Crystal & Method & Remark & Thermochemical threshold energy at 0 K [eV] \\
\hline
gas-phase dissociative ionization e⁻ + Si(iBu)F2 → SiF2 + iBu⁺ (rearranged) + 2 e⁻ & PBE0-D3(BJ)//ωB97X-D3(BJ) & not checked against measurements & 8.23 \\